DFT results

K3Zn2F7 (I4/mmm)
functional: DFT-r2SCAN
r2SCAN gap without SOC: 4.93 eV

CsBr2F7 (P21/c, no. 14)
functional: r²SCAN shifted to the HSE06 gap
n∞: 1.65
ε_inf: 2.74
589 nm refractive index: 1.68
static electronic birefringence: 0.080
birefringence at 589 nm: 0.090
νd: 32

C17H10BrNO3 (P-1, no. 2)
functional: r²SCAN+rVV10
unsigned quadrupole coupling constant (QCC) of Br: 556 MHz
frequency of the uppermost Br NQR line: 279 MHz

Zr2EuRaO6 (P4/mmm, no. 123)
functional: DFT-r2SCAN
electron effective mass in the ab plane: 0.44 mₑ
electron m* (∥ c): 0.95 mₑ

TlHg3Ba4 (I4/mmm, no. 139)
functional: DFT-r2SCAN
unscreened free-electron (Drude) plasma energy: 3.86 eV
ħω of the lowest plasmon: 6.21 eV
plasmonic quality factor −ε1/ε2 at 633 nm: 0.77
αs (opaque sample): 33 %
T_lum (film thickness 10 nm): 39 %
hyperbolic bandwidth: 0.00 eV

Ni2MgAsO6 (P1, no. 1)
functional: r²SCAN+U shifted to the HSE06 gap
calculated optical absorption onset relative to Eg: 0.03 eV
absorption threshold for vertical transitions at α = 10 μm⁻¹: 2.28 eV
α_dir(589 nm): 0.00 per μm
η_max of an ideal 0.5 μm thick solar cell (direct transitions only): 17.5 %

CuPd3Hf2 (P4mm, no. 99)
functional: DFT-r2SCAN
mean Bader charge on hafnium atoms: 1.74 e
mean Bader charge on palladium atoms: -1.00 e
mean Bader charge on copper atoms: -0.47 e

Co3Nb2MgSb3 (Cc, no. 9)
functional: r²SCAN shifted to the HSE06 gap
refractive index at 589 nm for light polarized nearly perpendicular to the ab plane: 5.78
refractive index at 589 nm in a direction 8° from the a axis: 5.93
index of refraction for b-polarized light (589 nm): 6.00

AuBa2P (Fm-3m, no. 225)
functional: r²SCAN+rVV10
modulus of elasticity in shear: 25.3 GPa
Young's modulus of elasticity: 63.6 GPa
negative ratio of transverse to axial strain: 0.26
density ρ: 6.97 g/cm3
modulus of hydrostatic compression: 43.9 GPa
universal elastic anisotropy index: 0.22

BaGe2F6 (C2/c, no. 15)
functional: DFT-r2SCAN
electron effective mass: 2.30 mₑ

Ca2MgPt7P3 (I-4m2)
functional: DFT-r2SCAN
real part ε1 of the complex permittivity for 633 nm light: -5.3
Im(ε) at 633 nm: 20

ZnCu3Ca2Si4 (P-4m2, no. 115)
functional: DFT-r2SCAN
product of resistivity and electron mean free path along the least favourable axis: 21.3 ×10⁻¹⁶ Ω m²

BaSrRh2N2 (P-4m2)
functional: DFT-r2SCAN
volume per atom: 19.5 Å³/atom

Zn5Pd4Ru (Pmmm, no. 47), Ru-99 Mossbauer data
functional: DFT-r2SCAN
δIS (Ru, rel. to Ru metal): -0.57 mm/s
Ru quadrupole interaction eQV_zz: 0.05 mm/s

PtCuAsS2 (Cmc21, no. 36)
functional: HSE06+SOC
electron effective mass: 0.36 mₑ

Sn3ZnPt4Y2 (P-4m2, no. 115)
functional: DFT-r2SCAN
main component Vzz of the EFG tensor at Y: 5.20 ×10²¹ V/m²
η of the EFG at Y: 0.24
main component Vzz of the EFG tensor at Zn: -1.79 ×10²¹ V/m²
η of the EFG at Zn: 0.00
unsigned quadrupole coupling constant (QCC) of Zn: 5.29 MHz
frequency of the uppermost Zn NQR line: 1.59 MHz